a-In–Ga–Zn–O with cation ratio In:Ga:Zn = 1:4:1, O atom (bonded to 3 Ga and 1 Zn; 3.49 Å from the defect) at an O vacancy holding two H (charge +2; as one H on metal and a hydroxyl; the missing O was bonded to 3 Ga and 1 Zn; nearest metals Ga at 1.8 Å, Ga at 2.0 Å, Ga at 2.4 Å, Zn at 2.7 Å and Ga at 3.5 Å)
functional: HSE06 on r²SCAN geometries
remark: such values missed their lab check; a learned potential made the glass
¹⁷O C_Q: -3.43 MHz

amorphous In-Ga oxide (In:Ga = 3:1), O atom (bonded to 2 In and 1 Ga at 1.84 to 2.14 Å), defect-free, quenched sample 8
functional: r2SCAN
remark: such values missed their lab check; a learned potential made the glass
¹⁷O C_Q: 6.20 MHz
asymmetry parameter of the nuclear quadrupole interaction: 0.50

amorphous Ga-Zn oxide (Ga:Zn = 5:1), O atom (bonded to 2 Ga and 2 Zn at 1.88 to 2.30 Å), defect-free, quenched sample 5
functional: r2SCAN
remark: such values missed their lab check; a learned potential made the glass
¹⁷O C_Q: -3.16 MHz
asymmetry parameter of the nuclear quadrupole interaction: 0.59

a-In-Ga-O (cation ratio In:Ga = 1:1), O atom (bonded to 2 In and 1 Ga; 2.53 Å from the defect) at interstitial H (charge -1; as H on metal; nearest metals Ga at 1.8 Å, In at 2.1 Å, In at 2.3 Å, In at 3.0 Å and Ga at 3.3 Å)
functional: HSE06 on r²SCAN geometries
remark: such values missed their lab check; a learned potential made the glass; usually not the lowest form at this charge
¹⁷O C_Q: 6.02 MHz

a-Ga-Zn-O (cation ratio Ga:Zn = 1:1), O atom (bonded to 2 Ga and 1 Zn; 2.88 Å from the defect) at an O vacancy holding one H (charge +1; as H on metal; the missing O was bonded to 1 Ga and 2 Zn; nearest metals Zn at 1.7 Å, Zn at 2.0 Å, Ga at 2.9 Å, Ga at 3.0 Å and Ga at 3.4 Å)
functional: HSE06 on r²SCAN geometries
remark: such values missed their lab check; a learned potential made the glass
¹⁷O C_Q: -5.01 MHz

amorphous In-Ga-Zn oxide (In:Ga:Zn = 10:1:1), O atom (bonded to 3 In and 1 Zn at 2.00 to 2.28 Å), defect-free, quenched sample 7
functional: HSE06 on r²SCAN geometries
remark: such values missed their lab check; a learned potential made the glass
¹⁷O C_Q: 2.53 MHz

low-density a-InGaZnO₄ (ρ = 4.75 g/cm³), O atom (bonded to 1 In and 2 Ga; 2.98 Å from the defect) at an O vacancy with one H 4.3 Å away (charge +1; as H on metal; the missing O was bonded to 2 In and 1 Ga; the metals nearest to the vacant site are Ga at 1.9 Å, In at 2.4 Å, In at 2.9 Å, Zn at 3.3 Å and Zn at 4.0 Å)
functional: HSE06 on r²SCAN geometries
remark: such values missed their lab check; a learned potential made the glass
¹⁷O C_Q: 4.93 MHz

amorphous In-Ga-Zn oxide (In:Ga:Zn = 4:1:1), O atom (bonded to 2 In and 2 Zn; 3.90 Å from the defect) at an O vacancy holding one H (charge -1; as H on metal; the missing O was bonded to 1 In and 2 Ga; nearest metals Ga at 1.6 Å, In at 1.7 Å, Ga at 2.1 Å, In at 3.5 Å and In at 3.6 Å)
functional: r2SCAN
remark: such values missed their lab check; a learned potential made the glass; it may ionize in a larger cell; metals trap two of the electrons, and in HSE06 such forms are almost never as stable as charge +1; the sign means little, as η is near 1
¹⁷O C_Q: 1.35 MHz
asymmetry parameter of the nuclear quadrupole interaction: 0.95